Calculated properties

Q: What does LDA give for a neutral vacancy on the Bi sublattice in Laves phase Bi₂K (24-atom supercell) (remark: doubtful: the k-mesh, or the interpolation on it, may be too coarse)?
A: The DOS within ~0.4 eV of E_F is 0.301 states/eV per atom.

Task: estimate the PBE result for an Ag dopant on a Cu site (site 3 of 3) in eta2-AlCu (substitution level 1/15).
Answer: DOS within ~0.4 eV of E_F 0.195 states/eV per atom

Q: What does r2SCAN give for the (100) surface of PtNiGe2 [Pmn21] (5.4 Å film)?
A: The DOS within ~0.4 eV of E_F is 0.500 states/eV per atom.

Task: estimate the PBE result for a neutral Be vacancy (12-fold site) in Be12Ti [C2/m] (26-atom cell).
Answer: DOS within ~0.4 eV of E_F 0.225 states/eV per atom

Q: What does LDA give for a Fe dopant on a Co site in cobalt disilicide [R3̄m, #166] (-2.25% biaxial strain in the (111) plane, 1/8 doping)?
A: The DOS within ~0.4 eV of E_F is 0.401 states/eV per atom.

Task: estimate the r2SCAN result for C₃GeSi₃Sn [Pm, #6].
Answer: DOS within ~0.4 eV of E_F 0.070 states/eV per atom

Task: estimate the r2SCAN+rVV10 result for the neutral N interstitial in tetratantalum hafnium pentacarbide [C2/m, #12] (30-atom supercell).
Answer: DOS within ~0.4 eV of E_F 0.250 states/eV per atom

Q: What does LDA give for S₈TaW₃ [P6̄m2, #187]?
A: The DOS within ~0.4 eV of E_F is 0.175 states/eV per atom.

Q: What does r2SCAN give for a neutral Si-on-Ge antisite (site 2 of 2) in ordered Ge₀.₅SiSn₀.₅C [P3m1, #156] (36-atom supercell)?
A: The DOS within ~0.4 eV of E_F is 0.087 states/eV per atom.

Task: estimate the PBE result for B₂CaN₆Zn₅ [I4/mmm, #139] (remark: doubtful).
Answer: DOS within ~0.4 eV of E_F 0.104 states/eV per atom

Task: estimate the rSCAN result for a neutral vacancy on the Re sublattice (site 2 of 2) in MgZn2-type Re₂Zr (36-atom supercell).
Answer: DOS within ~0.4 eV of E_F 0.859 states/eV per atom

Q: What does PBE give for a Ga dopant on a Si site in GeSiW [I4mm, #107] (substitution level 1/9)?
A: The DOS within ~0.4 eV of E_F is 0.231 states/eV per atom.